Calculated properties

scheelite-type yttrium vanadate (I4_1/a) / PBEsol / formation energy: -3.09 eV per atom
ordered Cs1.5Rb0.5CuP (Pm) / r2SCAN+D3(BJ) / hole mass (harmonic mean over directions): 1.030 m_e
TaPd2 (Immm) / PET-OMat-S (machine-learned potential) (remark: without LO-TO splitting) / highest zone-center phonon frequency: 198 cm⁻¹
IrRuCu2Al4 (P3m1) / HSE06 / volume: 14.5 Å³ per atom
BaGa4Al3 (P4/mmm) / r2SCAN+SOC / formation energy: -0.26 eV per atom
Pd4S (P-421c), +1.2% uniaxial strain along [100] / PET-OMat-S (machine-learned potential) / energy relative to the unstrained cell: 0.816 meV/atom / uniaxial stress, positive in tension: 1.448 GPa
L11 PdAg / vdW-DF-cx / density of states within about 0.2 eV of the Fermi level: 0.473 states/eV per atom / mean Fermi velocity: 6.625 10⁵ m/s
Zn3Se2S (Cmc2_1) / LDA (remark: doubtful: it includes the strain energy of another functional's geometry) / energy of mixing from ZnS and ZnSe in the P63mc structure: 3.753 meV/atom
ZrNbWPd (Immm), +1% uniaxial deformation along [010] / r²SCAN / calculated band gap: 0.00 eV
YZn2Al2 (I4/mmm) / WC / density of states within about 0.2 eV of the Fermi level: 0.252 states/eV per atom
LiTlGeF6 (P312) / r²SCAN / volume: 15.4 Å³ per atom
SnPbTi2O6 (I4mm) / DD-PBE0 / calculated band gap: 2.17 eV
GaAl6As5P2 (R3m) / PBEsol / long-wavelength refractive index (mean over directions): 3.097
SnGeTiO6 (P312) / revPBE0 / elastic constant C33: 307.6 GPa / elastic constant C44: 121.7 GPa / Poisson's ratio (Hill average): 0.281 / longitudinal speed of sound in a polycrystal: 7.992 km/s / transverse speed of sound in a polycrystal: 4.413 km/s / elastic Debye temperature: 668.4 K
Ba2TlSbO6 (I4/m) / HSE12s+SOC / calculated band gap: 1.86 eV
CaMg7O8 (P3m1) / PBEsol / volume: 12.4 Å³ per atom
Ca2Pd3Ag (R-3m) / PBEsol / elastic constant C33: 171.4 GPa / elastic constant C44: 35.29 GPa / Drude plasma energy (mean over directions): 4.346 eV / Drude plasma energy (in the basal plane): 4.258 eV / Drude plasma energy (along c): 4.519 eV / resistivity times mean free path, ρλ (mean over directions): 15.48 10⁻¹⁶ Ω m²
Al4As3Bi (Amm2), on the lattice of Ga4As3Bi / HSE06 / calculated band gap: 0.85 eV
ordered Cs0.5Rb0.5CaAs (P4mm), lattice parameters set to CsRbCa2P2 values / HSE06 / calculated smallest direct gap: 2.499 eV
ordered Ge0.25Si0.75 (R3m), biaxial ε_∥ = -0.8%, (0001) plane / PBEsol on HSE06 bands + spin-orbit coupling / electron mobility at 300 K (mean over directions): 995.1 cm²/(V s) / electron mobility at 300 K (in the strained plane, on average): 926.7 cm²/(V s) / electron mobility at 300 K (normal to the strained plane): 1132 cm²/(V s)
ScMnNiPt (F-43m) / r2SCAN+SOC / density of states within about 0.2 eV of the Fermi level: 0.623 states/eV per atom / largest spin moment on one atom: 4.086 μB / largest orbital moment on one atom, in size: 0.045 μB
MgScPdZn (Imm2) / HISS (remark: doubtful: it includes the strain energy of another functional's geometry) / energy of mixing from Sc2PdZn and Mg2PdZn in the Fm-3m structure: -12.82 meV/atom
TaMnCoAl (F-43m), at 3 GPa / GW (G0W0@HSE06) / calculated smallest direct gap: 0.805 eV
Ba3Ca2SnS6 (C2) / MACE-MPA-0 (machine-learned potential) / formation energy: -1.77 eV per atom